Computed values

formula & space group & system & theory & remark & energy of substitution [eV] \\
\hline
Sc$_4$AgCu$_2$Zn & #166 & Cd$_{Cu}$ center, 1 out of 8 & BEEF-vdW & doubtful: it includes the strain energy of another functional's geometry & 0.09 \\
HfMoCN & P31m & In substituting for Mo (3-fold site), 1 in 9 & vdW-DF-cx & doubtful: it includes the strain energy of another functional's geometry & 1.90 \\
β-Nb$_2$C & - & Mn$_{Nb}$ center, 1 out of 18 & DFT (PBEsol) & - & 1.25 \\
chalcopyrite ZnGeAs2 & - & Br substituting for As, 1 in 16 & r2SCAN meta-GGA & - & 0.94 \\
TlSe-type InGaSe2 & I4/mcm & Sn substituting for Ga, 1 in 8 & HSE06 hybrid DFT & doubtful: it includes the strain energy of another functional's geometry & 1.20 \\
Nb$_4$NiAs & #124 & Ta$_{Nb}$ center, 1 out of 16 & DFT (PBEsol) & - & 0.01 \\
Fe2PtNiN & P4/mmm & Co substituting for Fe, 1 in 12 & DFT (PBEsol) & - & 0.31 \\
Ni$_3$InN & #221 & Cd$_{In}$ center, 1 out of 8 & HSE06 hybrid DFT & - & 0.34 \\
Sr$_2$PtPd$_3$ & #166 & Ga$_{Pt}$ center, 1 out of 4 & r2SCAN+rVV10 & - & 0.09 \\
L11 PtCu & R-3m & In substituting for Pt, 1 in 16 & PET-MAD-S 1.6 (machine-learned potential) & - & 0.06 \\
CoPdAs$_6$ & #12 & Ge$_{As}$ center (site 3 of 4), 1 out of 24 & HSE06 hybrid DFT & - & -0.20 \\
K2RbI3 & Immm, No. 71 & Sr_{K}, 1-in-10 replacement & HSE06 hybrid DFT & - & 1.32 \\
MnAl & Pm-3m & Ag substituting for Al, 1 in 16 & r2SCAN meta-GGA & - & 1.11 \\
TaSn4S7Se3 & P3m1 & In substituting for Sn (site 3 of 4), 1 in 12 & rVV10 & - & 0.21 \\
RuPdP & #216 & Co$_{Pd}$ center, 1 out of 8 & DFT (PBEsol) & - & 0.04 \\
Ca$_2$ScBiO$_6$ & #14 & As$_{Bi}$ center, 1 out of 4 & PET-OMat-S (machine-learned potential) & - & -1.21 \\